{"formula": "ordered GaSe₀.₂₅S₀.₇₅", "sg": "No. 8", "xc": "HISS", "remark": "doubtful: it includes the strain energy of another functional's geometry", "ΔH_mix relative to GaSe (R3m) and GaS (R3m) [meV per atom]": 5.892}